DFT results

| Crystal | Symmetry | System | Functional | Remark | Result |
|---|---|---|---|---|---|
| HfIr2B2 | I4/mmm | on the lattice of HfCo2B2 | r²SCAN+rVV10 | - | density of states within about 0.2 eV of the Fermi energy 0.351 states/eV per atom |
| MnFe3 | Pm-3m | - | LDA | doubtful | density of states within about 0.2 eV of the Fermi energy 1.148 states/eV per atom; Fermi-surface average of vF 2.964 10⁵ m/s; spin polarisation near the Fermi level -35.58 %; largest single-site spin moment (m_max) 1.510 μ_B |
| ZrRuSi2 | R-3m | in the unit cell of ZrCoSi2 | SG4 | - | density of states within about 0.2 eV of the Fermi energy 0.442 states/eV per atom; Fermi-surface average of vF 4.281 10⁵ m/s; isotropically averaged Drude plasma energy 4.480 eV; ħω_p,ab 4.877 eV; Drude plasma frequency for light polarized along c 3.556 eV; ρ0λ averaged over transport directions 13.12 10⁻¹⁶ Ω m² |
| ScPdCuGe2 | I-4m2 | - | optB86b-vdW | - | density of states within about 0.2 eV of the Fermi energy 0.371 states/eV per atom |
| MgAgBi | P63mc | - | r2SCAN | - | density of states within about 0.2 eV of the Fermi energy 0.197 states/eV per atom; Hill-averaged shear modulus GH 9.96 GPa; Hill-averaged Young's modulus 28.10 GPa; elastic stiffness constant C11 73.03 GPa; elastic stiffness constant C12 55.87 GPa; elastic stiffness constant C13 32.87 GPa |
| Lu6In2O | Fm-3m | - | LAK | - | density of states within about 0.2 eV of the Fermi energy 0.872 states/eV per atom |
| NiPtCuAl | Pmmm | - | AM05 | - | density of states within about 0.2 eV of the Fermi energy 0.273 states/eV per atom |
| Co2Ge2Si | P-3m1 | - | PBEsol | - | density of states within about 0.2 eV of the Fermi energy 0.490 states/eV per atom; Hill-averaged shear modulus GH 54.53 GPa; Hill-averaged Young's modulus 147.6 GPa; elastic stiffness constant C11 225.9 GPa; elastic stiffness constant C12 137.4 GPa; elastic stiffness constant C13 133.1 GPa |
| AuCd-type NbPt | - | uniaxial strain ε = -1.6% along [001] | HSE06 | - | density of states within about 0.2 eV of the Fermi energy 0.600 states/eV per atom; Fermi-surface average of vF 5.115 10⁵ m/s; E_strained − E_unstrained 4.472 meV per atom; uniaxial normal stress (compression negative) -5.847 GPa |
| ZrRu2Si2 | I4/mmm | in the unit cell of ZrNi2Si2 | HSE06 | - | density of states within about 0.2 eV of the Fermi energy 0.507 states/eV per atom |
| Mn2FePb | F-43m | - | HSE03 | not the ground state | density of states within about 0.2 eV of the Fermi energy 0.481 states/eV per atom; spin polarisation near the Fermi level -48.93 %; largest single-site spin moment (m_max) 4.428 μ_B |
| TiIr2In | P4/mmm | on the lattice of ScIr2In | r2SCAN | - | density of states within about 0.2 eV of the Fermi energy 0.596 states/eV per atom; Fermi-surface average of vF 3.566 10⁵ m/s; isotropically averaged Drude plasma energy 3.977 eV; ħω_p,ab 1.548 eV; Drude plasma frequency for light polarized along c 6.531 eV; ρ0λ averaged over transport directions 16.19 10⁻¹⁶ Ω m² |
| Sc4HfRu | P4/mmm | - | optB88-vdW | - | density of states within about 0.2 eV of the Fermi energy 1.105 states/eV per atom |
| Mo4C | I41/amd | - | vdW-DF3-opt2 | - | density of states within about 0.2 eV of the Fermi energy 0.762 states/eV per atom |
| ordered Ga0.25Al0.75As | P-3m1 | - | HSE06 | - | density of states within about 0.2 eV of the Fermi energy 0.209 states/eV per atom |
| orthorhombic Cu3Ge | - | +0.75% (001) biaxial strain | LDA | - | density of states within about 0.2 eV of the Fermi energy 0.269 states/eV per atom |